DFT results

compound  space group  theory  volume [Å³ per atom]
titanium cadmium silicide Ti<sub>2</sub>CdSi  Pmmm, No. 47  PBE  16.7